Calculated properties

MEAM (force field) run on orthorhombic FeCoNi₂ (space group Pmm2), +1.2% biaxial strain in the (100) plane finished: strain energy = 2.788 meV atom⁻¹, average in-plane normal stress (+ tensile, − compressive) = 3.250 GPa
CHGNet 0.3.0 (machine-learned potential) run on monoclinic Ti₃CrCN₃ (space group Cm), -2% uniaxial strain along [001] finished: strain energy = 2.040 meV atom⁻¹, uniaxial stress σ (positive in tension) = -3.433 GPa
PET-OMat-S (machine-learned potential) run on trigonal ordered Mg₀.₅Zn₀.₅Te (space group P3m1), -1% biaxial strain in the (0001) plane finished: strain energy = 1.529 meV atom⁻¹, average in-plane normal stress (+ tensile, − compressive) = -0.803 GPa
PET-MAD-S 1.6 (machine-learned potential) run on orthorhombic ordered AlP₀.₂₅As₀.₇₅ (space group Pmm2), +3% biaxial strain in the (001) plane finished: strain energy = 13.11 meV atom⁻¹, average in-plane normal stress (+ tensile, − compressive) = 3.081 GPa
GGA-PBE run on SnPtSe₄, 2D form, -1.5% biaxial strain in its plane finished: strain energy = 5.023 meV atom⁻¹, average in-plane stress σ2D (+ tensile, − compressive) = -1.298 N/m
PET-OMat-S (machine-learned potential) run on Li2AgAuPd2O4 (space group Pmm2), +2% biaxial strain in the (100) plane, other dimensions held finished: strain energy = 4.748 meV atom⁻¹, average in-plane normal stress (+ tensile, − compressive) = 2.829 GPa
GGA-PBE run on tetragonal HfZrTiGeO₈ (space group I4̄), +3% biaxial strain in the (001) plane finished: strain energy = 24.84 meV atom⁻¹, average in-plane normal stress (+ tensile, − compressive) = 12.02 GPa
PET-MAD-S 1.6 (machine-learned potential) run on orthorhombic Ti₂Nb₃Mo₃ (space group Pmm2), +2.4% biaxial strain in the (010) plane finished: strain energy = 9.636 meV atom⁻¹, average in-plane normal stress (+ tensile, − compressive) = 3.777 GPa
MACE-MPA-0 (machine-learned potential) run on Ru2PtNiGe4 (space group Pm), -2% uniaxial strain along [100] finished: strain energy = 2.080 meV atom⁻¹, uniaxial stress σ (positive in tension) = -2.113 GPa
PET-OMat-S (machine-learned potential) run on rhombohedral SrHfCO (space group R3m), -1.6% biaxial strain in the (0001) plane finished: strain energy = 7.296 meV atom⁻¹, average in-plane normal stress (+ tensile, − compressive) = -5.021 GPa
GFN1-xTB (tight binding) run on monoclinic WMo₃S₅Se₃ (space group Pm), +3% uniaxial strain along [010] (remark: doubtful: it relaxed to a cell whose proportions differ from the given one's by over 8%) finished: strain energy = 6.879 meV atom⁻¹, uniaxial stress σ (positive in tension) = 3.897 GPa
CHGNet 0.3.0 (machine-learned potential) run on FeRu (space group Pm-3m), +1% biaxial strain in the (001) plane finished: strain energy = -0.352 meV atom⁻¹, average in-plane normal stress (+ tensile, − compressive) = -0.366 GPa
r²SCAN run on MgInAlO4 (space group R3m), +1% uniaxial strain along [1-100] finished: strain energy = 0.638 meV atom⁻¹, uniaxial stress σ (positive in tension) = 1.841 GPa
SevenNet-0 (machine-learned potential) run on hexagonal PrRu₃B₂ (space group P6/mmm), -2% biaxial strain in the (0001) plane finished: strain energy = 11.43 meV atom⁻¹, average in-plane normal stress (+ tensile, − compressive) = -6.783 GPa
CHGNet 0.3.0 (machine-learned potential) run on tetragonal GdCuSb₂ (space group P4/nmm), -1.5% biaxial strain in the (100) plane finished: strain energy = 2.012 meV atom⁻¹, average in-plane normal stress (+ tensile, − compressive) = -0.928 GPa
MACE-MPA-0 (machine-learned potential) run on orthorhombic TaTiWMo (space group Pmmn), +1.5% uniaxial strain along [100] finished: strain energy = 3.026 meV atom⁻¹, uniaxial stress σ (positive in tension) = 3.945 GPa
GFN1-xTB (tight binding) run on tetragonal ordered InP₀.₁₂₅As₀.₈₇₅ (space group I4̄2m), -0.75% biaxial strain in the (110) plane finished: strain energy = 0.672 meV atom⁻¹, average in-plane normal stress (+ tensile, − compressive) = -0.521 GPa
GFN1-xTB (tight binding) run on trigonal Ga₂Al₄PAs₅ (space group P3m1), +2.4% shear strain between [0001] and [1-100] finished: strain energy = 0.972 meV atom⁻¹, τ = 0.579 GPa
GGA-PBEsol run on trigonal tin nitride (space group P31c), +1.2% uniaxial strain along [1-100] finished: strain energy = 0.949 meV atom⁻¹, uniaxial stress σ (positive in tension) = 1.467 GPa
GGA-PBEsol run on rhombohedral Cs₂Pb₂Br₃Cl₃ (space group R3̄m), +1% biaxial strain in the (0001) plane finished: strain energy = 0.433 meV atom⁻¹, average in-plane normal stress (+ tensile, − compressive) = 0.220 GPa
GFN1-xTB (tight binding) run on trigonal WMoS₃Se (space group P3m1), -3% biaxial strain in the (0001) plane (remark: doubtful: it relaxed to a cell whose proportions differ from the given one's by over 8%) finished: strain energy = 21.44 meV atom⁻¹, average in-plane normal stress (+ tensile, − compressive) = -6.822 GPa
PET-OMat-S (machine-learned potential) run on monoclinic Ti₆CN₅ (space group C2/m), +1.5% biaxial strain in the (001) plane finished: strain energy = 7.341 meV atom⁻¹, average in-plane normal stress (+ tensile, − compressive) = 7.848 GPa
PET-MAD-S 1.6 (machine-learned potential) run on orthorhombic ordered Hg₀.₂₅Zn₀.₇₅Te (space group Amm2), -2% uniaxial strain along [010] finished: strain energy = 2.183 meV atom⁻¹, uniaxial stress σ (positive in tension) = -1.150 GPa
PET-OMAD-S (machine-learned potential) run on hexagonal ordered Ge₀.₂₅Si₀.₇₅ (space group P6̄m2), -0.75% biaxial strain in the (11-20) plane finished: strain energy = 1.192 meV atom⁻¹, average in-plane normal stress (+ tensile, − compressive) = -1.259 GPa